Simulation summary

gas-phase dissociative electron attachment e⁻ + InMe2(iPr) → InMe2⁻ + iPr | ωB97M-V//ωB97X-D3(BJ) (remark: not checked against measurements) | thermochemical threshold energy at 0 K: 1.06 eV
SH⁻ + AlH2 fragmentation channel in DEA to gaseous AlH2(SH) | ωB97M-V//ωB97X-D3(BJ) (remark: not checked against measurements) | thermochemical threshold energy at 0 K: 1.92 eV
dissociative electron capture by gaseous SiF2(OH) to form the SiF2⁻ anion and neutral OH | ωB97M-V//ωB97X-D3(BJ) (remark: not checked against measurements) | thermochemical threshold energy at 0 K: 2.99 eV
gas-phase dissociative electron attachment e⁻ + MgCl(NHMe) → MgCl⁻ + NHMe | B2GP-PLYP-D3(BJ)//ωB97X-D3(BJ) (remark: not checked against measurements) | thermochemical threshold energy at 0 K: 1.61 eV
gas-phase dissociative ionization e⁻ + Ti(allyl)Cl3 → Ti(allyl)Cl2 + Cl⁺ + 2 e⁻ | PBE0-D3(BJ)//ωB97X-D3(BJ) (remark: not checked against measurements) | thermochemical threshold energy at 0 K: 16.41 eV
gas-phase dissociative electron attachment e⁻ + AlHMeCl → AlHMe + Cl⁻ | ωB97M-V//ωB97X-D3(BJ) (remark: not checked against measurements) | thermochemical threshold energy at 0 K: 1.71 eV
the gas-phase dissociative electron attachment e⁻ + SiMe2Br2 → SiMeBr2⁻ + CH3 | PBE0-D3(BJ)//ωB97X-D3(BJ) (remark: not checked against measurements) | thermochemical threshold energy at 0 K: 1.49 eV
the gas-phase dissociative electron attachment e⁻ + BiOF → BiO⁻ + F | r²SCAN-D4//ωB97X-D3(BJ) (remark: not checked against measurements) | thermochemical threshold energy at 0 K: 2.59 eV
gas-phase dissociative ionization e⁻ + SiMe2(nPr) → SiMe2 + nPr⁺ (rearranged) + 2 e⁻ | ωB97M-V//ωB97X-D3(BJ) (remark: not checked against measurements) | thermochemical threshold energy at 0 K: 9.48 eV
gas-phase dissociative ionization e⁻ + EtCpH → C6H7⁺ (SMILES [CH2]C1=CC=CC1) + CH3 + 2 e⁻, parent molecule: 1-ethylcyclopentadiene | B2GP-PLYP-D3(BJ)//ωB97X-D3(BJ) (remark: this method's mean absolute error is over its lab check's limit) | thermochemical threshold energy at 0 K: 9.70 eV
gas-phase dissociative ionization e⁻ + RhCp(C4H6) → Rh(C4H6) + Cp⁺ + 2 e⁻, ligand: butadiene | B2GP-PLYP-D3(BJ)//ωB97X-D3(BJ) (remark: not checked against measurements) | thermochemical threshold energy at 0 K: 13.00 eV
gas-phase dissociative ionization e⁻ + 4-MeC6H4NH2 → C6H6N (SMILES Nc1cc[c]cc1) + CH3⁺ + 2 e⁻, parent molecule: 4-methylaniline | B2GP-PLYP-D3(BJ)//ωB97X-D3(BJ) (remark: this method's mean absolute error is over its lab check's limit) | thermochemical threshold energy at 0 K: 14.18 eV